Computed values

We ran r2SCAN on Ni8ZrTmAs4 (space group Cmmm, no. 65) (remark: 4f moments left out) and found that its total magnetic moment per atom is 0.00 μB per atom.

When GaSm3S6 (space group Cmc2_1, no. 36) is calculated with r2SCAN (remark: 4f moments left out), the total magnetic moment per atom is 0.00 μB per atom.

When Cs2NaAsBr6 (space group Fm-3m) is calculated with r2SCAN+rVV10, the total magnetic moment per atom is 0.00 μB per atom.

We ran r2SCAN+rVV10 on Mg2CdZn2Se5 (space group Imm2) and found that its total magnetic moment per atom is 0.00 μB per atom.